crystal	space group	case	functional	ionization energy [eV]
S4 Sn1 Zr1	Imma, No. 74	(110) surface, t_film = 10.3 Å	PBEsol	6.20